Simulation summary

| Crystal | System | Method | Remark | Al 2p core-level shift with respect to the mean binding energy in the interior of a-Al$_{2}$O$_{3}$ without the defect [eV] | Initial-state part of ΔE$_{B}$(Al 2p) w.r.t. the mean E$_{B}$ of interior sites in amorphous Al$_{2}$O$_{3}$ with the defect absent [eV] | Core-hole screening part of the aluminum 2p XPS peak shift from the mean position inside the defect-free amorphous Al$_{2}$O$_{3}$ layer [eV] |
|---|---|---|---|---|---|---|
| bilayer of a-Al$_{2}$O$_{3}$ on top of a-SiO$_{2}$ | Al atom (bonded to 4 O at 1.72 to 1.88 Å; 3.9 Å from the defect's centre; 4.7 Å into the amorphous Al2O3 from the interface) at interstitial H (charge +1; 5.1 Å into the amorphous Al2O3 from the interface) in a stack | PBEsol ΔSCF on HSE06 geometries | atoms' shifts narrowly missed their lab check; one small model of the interface; includes a wider rearrangement of the stack; the frozen core made Al's shifts 12% off in test molecules | 0.63 | 0.60 | 0.03 |